First-principles data

crystal, symmetry, case, method, remark, result
HfSnPt2Se8, C2/m, "neutral Se vacancy (site 1 of 4), 24-atom cell, from the pure elements", optB88-vdW, -, formation energy 2.10 eV
ordered Ga0.4Al0.6P0.2As0.8, R3m, "(11-20) slab, 4.0-Å-thick slab", DFT-PBEsol, -, theoretical bandgap energy 1.76 eV
ordered Nb2CSi0.5Ge0.5, P-6m2, -, PET-OMAD-S (machine-learned potential), -, formation energy -0.63 eV/atom
CmAs, Fm-3m, "(001) slab, 8.7-Å-thick slab", DFT-PBEsol, -, γ_surf 0.78 J/m2
In2SnTeO8, Cmmm, "(010) slab, 10.5-Å-thick slab", r2SCAN+D3(BJ), -, ionization potential 7.63 eV
WMoSe4, P-6m2, "Ga substituting for W, 1 in 4", rVV10, doubtful, total spin moment per cell 0.199 μ_B; largest atomic spin magnetic moment 0.029 μ_B
FeCoPdNi, P4mm, "substitutional Mn impurity at the Fe site (Mn_Fe), 1 out of 8", DFT (r2SCAN), -, DOS near EF (about ±0.4 eV) 0.754 states/eV per atom; spin polarization ratio near the Fermi energy -61.74 %; total spin moment per cell 49.3 μ_B; largest atomic spin magnetic moment 3.825 μ_B
ordered Zr0.25Ti0.75Ge0.75Si1.25, P2, "substitutional Ga impurity at the Ge site (Ga_Ge) (next to 2 Ge, 7 Si, 3 Ti and 2 Zr), 1 out of 9", DFT-PBEsol, -, substitution energy 0.36 eV
TaPd2, -, "(001) surface slab, slab thickness of about 12 Å", DFT (LDA), doubtful, DOS near EF (about ±0.2 eV) 0.760 states/eV per atom
Cs2Tl3I4Br, C2/m, -, hybrid DFT (HSE06), -, "energy of mixing ΔE_mix (reference states: Cs2Tl3I5 and Cs2Tl3Br5, both in space group C2/m) -0.212 meV/atom"
Zr2Ni4ZnAl, P-3m1, "(10-10) surface, 10.5 Å film", DFT (r2SCAN), -, DOS near EF (about ±0.2 eV) 0.585 states/eV per atom
In7N6As, P1, "neutral In vacancy defect (Vac_In) (site 1 of 7), 28-atom supercell, referenced to the pure elements", DFT (LDA), doubtful: it includes the strain energy of another functional's geometry, formation energy 1.99 eV
gamma-lithium thiophosphate, -, "substitutional N impurity at the S site (N_S) (site 2 of 3), 1 out of 16", GW (G0W0 from r2SCAN), -, theoretical largest Eg near the Fermi energy 2.506 eV; theoretical HOMO-LUMO energy gap ΔEHL 2.159 eV
ordered Cd0.2Zn0.8S, Imm2, -, DFT (r2SCAN), -, V/N 20.6 Å³/atom
SnGe2ZnO4, Pm, -, rVV10, -, mean nearest-neighbour (NN) distance of tin for a coordination number of 3 2.187 Å; mean nearest-neighbour (NN) distance of germanium for a coordination number of 3 1.978 Å
W3Mo3Al2, R32, "(10-10) surface, 6.0 Å film", DFT-PBEsol, -, DOS near EF (about ±0.2 eV) 0.986 states/eV per atom